| Crystal | Symmetry | System | Functional | Specific surface energy [J/m²] |
|---|---|---|---|---|
| RbCaF3 | P4/mbm | (101) surface, 14.5 Å film | r2SCAN+D3(BJ)-ATM | 0.8 |